Formula; Symmetry; Case; Theory; Remark; Result; experimental value
MoTa3; Pmma; (001) surface plane, 9.2 Å film; r2SCAN+SOC; -; surface energy 2.7 J/m2; -
Ga2LaMgNi2; P-3m1; (11-20) surface plane, 4.2 Å film; HSE06 hybrid DFT; doubtful: it includes the strain energy of another functional's geometry; surface energy 1.2 J/m2; -
GeScZn2; P4/mmm; H(i)^0, 32-atom cell; DFT-LDA; -; density of states within about 0.4 eV of the Fermi level 0.307 states/eV per atom; -
AlIn5; Cmmm; (010) surface plane, 13.2 Å film; DFT (PBEsol); -; surface energy 0.5 J/m2; -
Li3Na5; Im-3m; Mg(Na) (next to 8 Na), 1 in 20; SevenNet-0 (machine-learned potential); -; substitution energy 0.2 eV; -
AsScY; P4/nmm; (100) surface plane, 10.2 Å film; HSE06 hybrid DFT; -; work function 3.4 eV; -
CoGaRuTa; F-43m; (110) surface plane, 6.4 Å film; SevenNet-0 (machine-learned potential); -; surface energy 1.7 J/m2; -
B-Ta2O5; C2/c; neutral O vacancy (site 3 of 3), 28-atom cell; HSE06 hybrid DFT; -; "calculated widest gap near the Fermi level 2.646 eV; calculated gap between filled and empty levels 1.283 eV"; undoped Ta2O5 (phase not stated): band gap 3.9 eV